compound  system  theory  remark  energy change from the bare film (per cell, taking up H2O, negative if favorable) [eV]
slab model of the orthorhombic Pca21 ZrO2 (111) surface (free-standing, 10 cation layers)  polar c axis, 46 Å² surface cell with 4 H2O adsorbed per face and 1 H⁺ moved from the P+ face to the P− face  r²SCAN+rVV10  not checked against measurements; the bare film is only metastable  -11.780
a free-standing (011) film of 12 cation layers cut from polar orthorhombic (Pca21) Hf0.5Zr0.5O2  polar axis c, Hf and Zr in alternate planes, with 3 H2O taken up on each face and 1 × (H⁺ taken off on the positive face and H⁺ added on the negative face) per 37 Å² cell  r²SCAN+rVV10  not checked against measurements; the bare film is only metastable  -11.149